MgGeTi₂O₆ [R3, rhombohedral] | LDA (remark: doubtful: it includes the strain energy of another functional's geometry) | E_mix (ref. MgTiO₃ and GeTiO₃, both R3̄): 63.31 meV atom⁻¹